LDA gives ordered Cs$_{0.5}$K$_{0.5}$MgAs (P4mm) a volume of 27.4 Å³ per atom.
r²SCAN predicts that TiRhIrIn (F-43m) has a volume of 15.7 Å³ per atom.